Computed values

the reaction CH3C(O)2CHC(CH)O* → CH3C(O)2CC(CH)O* + H* on Ru(10-15) by r²SCAN+rVV10//rev-vdW-DF2 (remark: the same calculation in rev-vdW-DF2 missed its lab check) → Ea from the adsorbed reactant 0.52 eV